monoclinic Ga₂O₃, Fe_Ga–Al_Ga pair, charge +1, spin 2, on the Ga site with 6 O at a mean 2.00 Å and the Ga site with 6 O at a mean 2.00 Å, about C1 symmetry, nucleus: Fe with 6 O at 1.86 to 2.18 Å, part of the defect and with the most spin
functional: HSE06 hybrid DFT
remark: transition-metal guests' couplings missed their lab check; the ground state is unsure; the orbital term is left out, and may be large
⁵⁷Fe isotropic HFC constant: -16.5 MHz
anisotropic ⁵⁷Fe hyperfine coupling constant b (A∥ = a + 2b): 3.42 MHz